Q: What does DFT-r2SCAN give for NdRu2B2 (space group Fddd)?
A: The electronic DOS at the Fermi energy is 0.39 per eV per atom.

Task: estimate the DFT-r2SCAN result for tetragonal Sc2IrZn (space group P4/mmm).
Answer: electronic DOS at the Fermi energy 0.54 per eV per atom

Task: estimate the DFT-r2SCAN result for orthorhombic Sr2Ag3Sn5 (space group Ibam).
Answer: electronic DOS at the Fermi energy 0.22 per eV per atom

Q: What does DFT-r2SCAN give for orthorhombic VRh2Ir (space group Ama2)?
A: The electronic DOS at the Fermi energy is 0.49 per eV per atom.

Task: estimate the DFT-r2SCAN result for hexagonal Ca2Mg6Zn3 (space group P-62m).
Answer: electronic DOS at the Fermi energy 0.60 per eV per atom

Q: What does DFT-r2SCAN give for orthorhombic Sc2AuAs (space group Cmcm)?
A: The electronic DOS at the Fermi energy is 0.43 per eV per atom.

Q: What does DFT-r2SCAN give for TbNi4Si (space group Cmmm)?
A: The electronic DOS at the Fermi energy is 0.59 per eV per atom.

Task: estimate the DFT-r2SCAN result for orthorhombic BaCa2Au6 (space group Immm).
Answer: electronic DOS at the Fermi energy 0.25 per eV per atom

Task: estimate the DFT-r2SCAN result for rhombohedral Pr2Rh3Ge (space group R-3m).
Answer: electronic DOS at the Fermi energy 0.52 per eV per atom

Task: estimate the r2SCAN+rVV10 result for monoclinic Na2Ag3Cl8 (space group C2/m).
Answer: electronic DOS at the Fermi energy 0.47 per eV per atom

Task: estimate the DFT-r2SCAN result for cubic Sr3Ta4O12 (space group Im-3).
Answer: electronic DOS at the Fermi energy 0.18 per eV per atom

Q: What does DFT-r2SCAN give for Rh4PdGa3 (space group P4/mmm)?
A: The electronic DOS at the Fermi energy is 0.65 per eV per atom.

Task: estimate the DFT-r2SCAN result for Y3AgAu2In3 (space group P-62m).
Answer: electronic DOS at the Fermi energy 0.33 per eV per atom

Q: What does DFT-r2SCAN give for V2PtC (space group P63/mmc)?
A: The electronic DOS at the Fermi energy is 0.56 per eV per atom.

Task: estimate the r2SCAN+rVV10 result for Ta3Te2Se4 (space group P-6m2).
Answer: electronic DOS at the Fermi energy 0.47 per eV per atom

Q: What does DFT-r2SCAN give for monoclinic Ag8AuZn2 (space group C2/m)?
A: The electronic DOS at the Fermi energy is 0.25 per eV per atom.

Q: What does DFT-r2SCAN give for rhombohedral Sc2Ni3Zn2 (space group R-3m)?
A: The electronic DOS at the Fermi energy is 0.49 per eV per atom.

Q: What does DFT-r2SCAN give for Ag3Pd3Se8 (space group R-3m)?
A: The electronic DOS at the Fermi energy is 0.64 per eV per atom.

Task: estimate the DFT-r2SCAN result for Sr2Ir2Ga2B (space group C2/m).
Answer: electronic DOS at the Fermi energy 0.44 per eV per atom

Task: estimate the DFT-r2SCAN result for Sc5AgGa4 (space group P4/mmm).
Answer: electronic DOS at the Fermi energy 0.61 per eV per atom

Task: estimate the DFT-r2SCAN result for Ca2Ir4GaSi3 (space group P-4m2).
Answer: electronic DOS at the Fermi energy 0.37 per eV per atom

Task: estimate the DFT-r2SCAN result for tetragonal Cu2Ga3Al (space group P-4m2).
Answer: electronic DOS at the Fermi energy 0.29 per eV per atom

Q: What does DFT-r2SCAN give for monoclinic Ba3AlSn3 (space group C2/m)?
A: The electronic DOS at the Fermi energy is 0.28 per eV per atom.

Q: What does r2SCAN+rVV10 give for rhombohedral AuSn2Bi (space group R3m)?
A: The electronic DOS at the Fermi energy is 0.56 per eV per atom.